DFT results

At the PBEsol level, CsRbCaFI3 (Imm2) shows an electron band mass of 0.34 m_e.
According to r2SCAN, ZrTi2SSe5 (P3m1) has a DOS within ~0.2 eV of EF of 0.135 states/eV per atom.
According to r²SCAN+rVV10, Ni2SeO (Fmmm) has a V/N of 13.6 Å^3/atom.
According to HSE06, La2PtAu (R3m) has a V/N of 29.0 Å^3/atom.
According to HSE06, Au2InSn (I-4m2) (remark: doubtful: it includes the strain energy of another functional's geometry) has a formation enthalpy of 0.01 eV per atom.
According to PBEsol+DMFT, ScCoAl5 (P4/mmm) has a theoretical electronic band gap of 0.00 eV.
According to PBEsol, SnB2Se4 (I422) has a crystallographic density Dx of 5.201 g/cc, an average nearest-neighbor distance ⟨dNN⟩ of 2.215 Å, an a-axis length of 7.301 Å, a unit-cell edge length c of 5.465 Å and an average distance from the Sn site to its 8 nearest neighbors of 3.097 Å.
At the PBEsol level, CaHgI2 (R-3m) shows an elastic stiffness constant C13 of 3.99 GPa, an elastic stiffness constant C33 of 10.33 GPa, an elastic stiffness constant C44 of 3.68 GPa, a ν (Hill average) of 0.243, a polycrystalline longitudinal sound velocity of 1.706 km/s and a S-wave velocity of the polycrystalline material of 0.993 km/s.